Calculated properties

| Compound | Symmetry | Case | Theory | Remark | Result |
|---|---|---|---|---|---|
| NiSe | P4/nmm | sheet, 4 layers | optB86b-vdW | - | density of states within about 0.2 eV of the Fermi level 1.157 states/eV per atom |
| ordered SnSi₁.₅Ge₀.₅C₂ | R3m | (112̄0) facet, t_film = 6.8 Å | PBEsol | - | density of states within about 0.2 eV of the Fermi level 0.176 states/eV per atom |
| PtPb | P6₃/mmc | (101̄0) facet, t_film = 3.7 Å | PBEsol | - | density of states within about 0.2 eV of the Fermi level 0.598 states/eV per atom |
| PtNiSi | I4̄m2 | (100) facet, t_film = 9.7 Å | PBE | - | density of states within about 0.2 eV of the Fermi level 0.430 states/eV per atom |
| hcp palladium | - | (0001) facet, t_film = 11.4 Å | r2SCAN | - | density of states within about 0.2 eV of the Fermi level 2.087 states/eV per atom |
| AuGaSeTe | R3m | - | rVV10 | - | density of states within about 0.2 eV of the Fermi level 0.202 states/eV per atom; mean Fermi velocity 3.990 10⁵ m/s |
| ZrSeTe | P3m1 | nanosheet, 3-layer stack | PBE | - | density of states within about 0.2 eV of the Fermi level 0.242 states/eV per atom |
| MnFe2Co2 | Imm2 | (010) surface, 5.2 Å film | PBEsol | doubtful | density of states within about 0.2 eV of the Fermi level 1.488 states/eV per atom; spin polarisation near the Fermi level -34.14 %; largest spin moment on one atom 2.993 μB |
| LuAuSn | - | film with its surfaces parallel to the (110) planes, approximately 7 Å thick | LDA | - | density of states within about 0.2 eV of the Fermi level 0.978 states/eV per atom |
| Cu₂As | P4/nmm | - | LDA+SOC | - | density of states within about 0.2 eV of the Fermi level 0.323 states/eV per atom |
| germanium-IV | - | - | rSCAN | - | density of states within about 0.2 eV of the Fermi level 0.154 states/eV per atom |
| CrSbS3 | P3m1 | sheet, 2 layers | rev-vdW-DF2 | - | density of states within about 0.2 eV of the Fermi level 0.450 states/eV per atom; spin polarisation near the Fermi level 92.64 %; largest spin moment on one atom 2.891 μB |
| RhCo2 | P-3m1 | (10-10) surface, 8.9 Å film | r2SCAN | - | density of states within about 0.2 eV of the Fermi level 0.914 states/eV per atom; spin polarisation near the Fermi level -33.19 %; largest spin moment on one atom 2.132 μB |
| barium monosilicide (BaSi) | Cmcm | - | PBE | - | density of states within about 0.2 eV of the Fermi level 0.304 states/eV per atom |
| Cs2AgF4 | I4/mmm | (001) surface, 7.4 Å film | r2SCAN | - | density of states within about 0.2 eV of the Fermi level 0.465 states/eV per atom |
| MoGeSi | I4mm | - | LDA | - | density of states within about 0.2 eV of the Fermi level 0.123 states/eV per atom; shear modulus (Hill average) 164.9 GPa; Young's modulus (Hill average) 390.0 GPa; elastic constant C11 376.3 GPa; elastic constant C12 127.9 GPa; elastic constant C13 99.11 GPa |
| ZrTi2N3 | Immm | - | PBEsol | - | density of states within about 0.2 eV of the Fermi level 0.408 states/eV per atom |
| FeSb2 | Pnnm | (001) surface, 6.2 Å film | PBE | doubtful | density of states within about 0.2 eV of the Fermi level 0.890 states/eV per atom |
| AlB2-type MgB2 | P6/mmm | (11-20) surface, 6.2 Å film | PBE+D3(BJ) | - | density of states within about 0.2 eV of the Fermi level 0.308 states/eV per atom |
| Ti₃SeS₂ | Cm | (010) facet, t_film = 9.8 Å | r2SCAN | - | density of states within about 0.2 eV of the Fermi level 0.535 states/eV per atom |
| Heusler Co2FeGe | Fm-3m | (110) surface, 8.0 Å film | PBEsol | - | density of states within about 0.2 eV of the Fermi level 0.589 states/eV per atom; spin polarisation near the Fermi level -23.24 %; largest spin moment on one atom 2.893 μB |
| β-cobalt aluminide | - | (110) facet, t_film = 16.2 Å | WC | - | density of states within about 0.2 eV of the Fermi level 0.491 states/eV per atom |
| MgAg | Pm-3m | (110) surface, 6.9 Å film | revPBE | doubtful | density of states within about 0.2 eV of the Fermi level 0.365 states/eV per atom |
| Ru₂PtNi | P4mm | - | r2SCAN | - | density of states within about 0.2 eV of the Fermi level 1.206 states/eV per atom; mean Fermi velocity 3.842 10⁵ m/s |